Calculated properties

DFT-r2SCAN gives a neutral vacancy on the hafnium sublattice (V_Hf) in HfB2 [P6/mmm] (Hf chemical potential set to that of the pure element) (remark: not checked against measurements) an E_form of 4.68 eV.